LAK on r²SCAN geometries predicts that an In atom (neighbours O at 2.04, 2.09, 2.12 and 2.23 Å; nearest metal Ga at 2.95 Å; 2.37 Å from the defect) at an O vacancy (charge +1; the missing O was bonded to 1 In, 1 Ga and 1 Zn; nearest metals Ga at 1.7 Å, Zn at 2.1 Å, In at 2.4 Å, Zn at 3.0 Å and Ga at 3.5 Å) in am-InGaZnO4 (remark: not checked against measurements; a learned potential made the glass; the isotropic part lacks core polarization; this form is never the stable one in HSE06) has an isotropic part of the ¹¹⁵In hyperfine tensor of 109 MHz, a ¹¹⁵In A-tensor principal value (smallest by absolute value) of 93.0 MHz, an intermediate-magnitude principal value of the ¹¹⁵In hyperfine tensor of 97.0 MHz and a ¹¹⁵In hyperfine coupling tensor principal component (largest in magnitude) of 137 MHz.